Simulation summary

formula & space group & system & theory & remark & CBM depth below vacuum [eV] & measured \\
\hline
cubic SrF2 & Fm-3m & (110) surface, 8.2 Å film & DFT-r2SCAN & - & 0.53 & - \\
N1 O2 Sr1 Ta1 & Pmc2_1 & (010)-oriented surface, t_film = 23.0 Å & DFT-PBEsol & - & 4.16 & - \\
Sb2 Te3 & R-3m & two-dimensional crystal, 2-layer slab & DFT (LDA) & - & 4.57 & - \\
Al6 As3 P2 Sb1 & P31m & (10-10)-oriented surface, t_film = 6.0 Å & HSE06@PBE & - & 4.24 & - \\
Ga1 Se1 & - & two-dimensional crystal & DFT (LDA) & - & 3.95 & - \\
4H-SnS2 & - & two-dimensional crystal, 3-layer slab & DFT (LDA) & doubtful & 5.56 & SnS2 (P-3m1): electron affinity 4.2 eV \\
Mg1 S1 Sn1 Te1 & R3m & (11-20)-oriented surface, t_film = 14.2 Å & DFT-PBE & - & 3.51 & - \\
InGaPAs & - & (11-20) film, about 8 Å thick (on the ordered crystal's own axes), with N for the outermost As & DFT-PBEsol & - & 4.27 & - \\
O2 Ti1 & Pnma & (010)-oriented surface, t_film = 9.2 Å & DFT (LDA) & - & 4.60 & O2 Ti1 (phase not stated): electron affinity 3.9 eV \\
Mg2ZnO3 & Immm & (001) surface, 13.6 Å film & DFT-r2SCAN & - & 2.59 & - \\
InTe & P63/mmc & sheet, 3 layers & r²SCAN+D3(BJ) & - & 4.04 & - \\
HfO2 & P42/nmc & (100) surface, 3.6 Å film & HSE06@PBE & - & 1.60 & HfO2 (phase not stated): electron affinity 2.7 eV \\